DFT results

Calculations on a vacancy on the Zr sublattice in dizirconium silicide (Zr2Si) in I4/mcm with RPBE (remark: the same calculation in r2SCAN missed its lab check on diffusion in compounds) yield an effective E_f of the defect in stoichiometric material at 300 °C of 3.53 eV.